Computed values

TPSS gives HNaS (P21/m) a cell volume per atom of 17.4 Å3/atom.

HISS+SOC gives Pb3Sn2S2Se3 (R3m) (remark: doubtful: the cells may differ in a second way, such as a distortion that only some of them made, so their differences needn't come from the stated change) a cell volume per atom of 27.6 Å3/atom.

HISS predicts that B19 MoRh (Pmma) (+2.4% uniaxial strain parallel to [010]) has a cell volume per atom of 14.3 Å3/atom.

HSE06 predicts that As2BeGe2P2Zn (P1) has a cell volume per atom of 19.9 Å3/atom.

PBEsol predicts that BeMg3SeTeS2 (Cm) has a cell volume per atom of 23.4 Å3/atom.

r²SCAN gives AlAsBSb (Pmm2) (+4.5% uniaxial strain parallel to [001]) a cell volume per atom of 21.2 Å3/atom.

r²SCAN predicts that In2Sb2Yb (P-3m1) has a cell volume per atom of 30.9 Å3/atom.

PBEsol gives O12Pb3Sr4Zr (P-1) (+1.6% equibiaxial strain in (010)) a cell volume per atom of 14.6 Å3/atom.